DFT results

At the PBE level, the (11-20) surface of eta-Hf3N2 [R-3m] (8.0 Å film) shows a D(E) averaged from about 0.2 eV below to about 0.2 eV above EF of 0.616 states/eV per atom.
According to optB88-vdW, the (10-10) surface of Hf2ZrC3 [#164] (slab thickness = 8.6 Å) has a D(E) averaged from about 0.2 eV below to about 0.2 eV above EF of 0.653 states/eV per atom.
According to PBE, the (001) surface of rock-salt YSb [Fm-3m] (12.4 Å film) has a D(E) averaged from about 0.2 eV below to about 0.2 eV above EF of 0.121 states/eV per atom.
At the PBEsol level, TaTiSi4 [F222] shows a D(E) averaged from about 0.2 eV below to about 0.2 eV above EF of 0.256 states/eV per atom.
According to LDA, the (110) surface of RhAl3 [P4/mmm] (10.1 Å film) has a D(E) averaged from about 0.2 eV below to about 0.2 eV above EF of 0.591 states/eV per atom.
At the PBE level, the (11-20) surface of TaNbC2 [#187] (slab thickness = 4.5 Å) shows a D(E) averaged from about 0.2 eV below to about 0.2 eV above EF of 0.580 states/eV per atom.
According to PBE, a (010) film of PtGe2 (about 12 Å thick) has a D(E) averaged from about 0.2 eV below to about 0.2 eV above EF of 0.480 states/eV per atom.
At the r2SCAN level, the (010) surface of WSiGe [#59] (slab thickness = 16.0 Å) shows a D(E) averaged from about 0.2 eV below to about 0.2 eV above EF of 0.399 states/eV per atom.
At the MS2 level, the (110) surface of B2 CoGa [#221] (slab thickness = 10.2 Å) shows a D(E) averaged from about 0.2 eV below to about 0.2 eV above EF of 0.530 states/eV per atom.
At the PBEsol level, the (001) surface of HfCuGe [#139] (slab thickness = 20.0 Å) shows a D(E) averaged from about 0.2 eV below to about 0.2 eV above EF of 0.378 states/eV per atom.
At the r2SCAN level, the (11-20) surface of In2GaTe2Se [#156] (slab thickness = 4.2 Å) shows a D(E) averaged from about 0.2 eV below to about 0.2 eV above EF of 0.242 states/eV per atom.
At the PBE level, a film, in (100) orientation, of PdNiGeSi (thickness ≈ 8 Å, indices referred to the ordered cell, Pt substituted for the outermost Ge) shows a D(E) averaged from about 0.2 eV below to about 0.2 eV above EF of 0.532 states/eV per atom.